First-principles data

| formula | space group | case | functional | result |
|---|---|---|---|---|
| NiZnAl4 | I422 | - | PBEsol | a-axis lattice constant 6.048 angstrom; lattice constant c 4.786 angstrom |
| Zr3Ti2C5 | C2/m | - | PBE | a-axis lattice constant 10.22 angstrom; length of lattice vector b 4.588 angstrom; lattice constant c 7.219 angstrom |
| SnPb4Se5 | R-3m, no. 166 | - | PBEsol | a-axis lattice constant 4.292 angstrom; lattice constant c 52.60 angstrom; ρ 7.969 g/cm^3; average nearest-neighbor distance 3.028 angstrom; shortest interatomic distance 2.987 angstrom |
| gamma-Ni2SiO4 | - | Sb dopant on a Si site, sublattice concentration 1/4 | PBEsol | a-axis lattice constant 8.166 angstrom; ⟨d⟩ from the doped site to its 4 NNs 2.003 angstrom; ΔV_atom/V_atom 5.475 % |